compound & symmetry & functional & remark & pitch length of the magnetic spiral [Å] & canting angle from collinear alignment of the spin spiral's closest spins that rotate relative to each other [degrees] & turn angle per unit length of the magnetic spiral [° per nm] \\
\hline
TaMoO5 & C2/c & r2SCAN+U & with a gain too small to trust & 22 & 58 & 167 \\